Calculated properties

According to HSE06, CaSb₂F₈ (C2/m) has a calculated band gap Eg of 5.8 eV.

According to G0W0 with spin-orbit coupling, InP (indium phosphide) has a calculated band gap Eg of 1.6 eV. Experimentally, InP (F-43m) has a band gap of 1.3 eV (p-type).